According to r2SCAN, HfCoP [Pnma] has a degree of elongation of the equilibrium particle shape of 1.01, an ECS flatness of 1.06, a Wulff area fraction of the main facet family of 34 %, an average surface energy of the equilibrium crystal shape of 2.157 J m⁻², a formation energy of a 5 nm nanoparticle of -0.868 eV/atom and a degree of sphericity of the equilibrium crystal habit of 0.94.
At the r2SCAN level, rhombohedral Mg5Ta3N8 [No. 166] shows a degree of elongation of the equilibrium particle shape of 1.01, an ECS flatness of 1, a Wulff area fraction of the main facet family of 100 %, an average surface energy of the equilibrium crystal shape of 1.28 J m⁻², a formation energy of a 5 nm nanoparticle of -1.174 eV/atom and a degree of sphericity of the equilibrium crystal habit of 0.81.
According to r2SCAN, LaCu3Fe4O12 [Im-3] has a degree of elongation of the equilibrium particle shape of 1, an ECS flatness of 1, an average surface energy of the equilibrium crystal shape of 1.072 J m⁻² and a formation energy of a 5 nm nanoparticle of -1.496 eV/atom.
At the r2SCAN+rVV10 level, tetragonal La4AsTe7 [No. 115] shows a degree of elongation of the equilibrium particle shape of 1, an ECS flatness of 1.17, an average surface energy of the equilibrium crystal shape of 0.56 J m⁻², a formation energy of a 5 nm nanoparticle of -1.452 eV/atom and a degree of sphericity of the equilibrium crystal habit of 0.88.
According to r2SCAN+rVV10, hexagonal Sr5Bi3 [No. 193] has a degree of elongation of the equilibrium particle shape of 1, an ECS flatness of 1.174, a Wulff area fraction of the main facet family of 28 %, an average surface energy of the equilibrium crystal shape of 0.67 J m⁻², a formation energy of a 5 nm nanoparticle of -0.899 eV/atom and a degree of sphericity of the equilibrium crystal habit of 0.96.
At the r2SCAN level, rhombohedral La3Pt8Au [No. 160] shows a degree of elongation of the equilibrium particle shape of 1, an ECS flatness of 1.136, a Wulff area fraction of the main facet family of 23 %, an average surface energy of the equilibrium crystal shape of 1.38 J m⁻², a formation energy of a 5 nm nanoparticle of -0.819 eV/atom and a degree of sphericity of the equilibrium crystal habit of 0.95.
According to r2SCAN+rVV10, orthorhombic TbRuCu [No. 74] has a degree of elongation of the equilibrium particle shape of 1.07, an ECS flatness of 1.018, an average surface energy of the equilibrium crystal shape of 1.97 J m⁻², a formation energy of a 5 nm nanoparticle of -0.065 eV/atom and a degree of sphericity of the equilibrium crystal habit of 0.97.
According to r2SCAN, cubic Sc3GaN [No. 221] has a degree of elongation of the equilibrium particle shape of 1, an ECS flatness of 1, a Wulff area fraction of the main facet family of 61 %, an average surface energy of the equilibrium crystal shape of 1.63 J m⁻², a formation energy of a 5 nm nanoparticle of -1.069 eV/atom and a degree of sphericity of the equilibrium crystal habit of 0.93.
At the r2SCAN level, LaLuO3 [Pnma] shows a degree of elongation of the equilibrium particle shape of 1.038, an ECS flatness of 1.04, an average surface energy of the equilibrium crystal shape of 1.23 J m⁻², a formation energy of a 5 nm nanoparticle of -3.639 eV/atom and a degree of sphericity of the equilibrium crystal habit of 0.93.
At the r2SCAN level, hexagonal Sc4AlN3 [No. 194] shows a degree of elongation of the equilibrium particle shape of 1.37, an ECS flatness of 1, a Wulff area fraction of the main facet family of 57 %, an average surface energy of the equilibrium crystal shape of 1.649 J m⁻², a formation energy of a 5 nm nanoparticle of -1.545 eV/atom and a degree of sphericity of the equilibrium crystal habit of 0.91.
At the r2SCAN+rVV10 level, tetragonal LuAg2 [No. 139] shows a degree of elongation of the equilibrium particle shape of 1.11, an ECS flatness of 1, a Wulff area fraction of the main facet family of 25 %, an average surface energy of the equilibrium crystal shape of 1.541 J m⁻², a formation energy of a 5 nm nanoparticle of -0.077 eV/atom and a degree of sphericity of the equilibrium crystal habit of 0.95.
At the r2SCAN level, orthorhombic WNi2 [No. 71] shows a degree of elongation of the equilibrium particle shape of 1.01, an ECS flatness of 1.08, a Wulff area fraction of the main facet family of 37 %, an average surface energy of the equilibrium crystal shape of 2.92 J m⁻², a formation energy of a 5 nm nanoparticle of 0.245 eV/atom and a degree of sphericity of the equilibrium crystal habit of 0.94.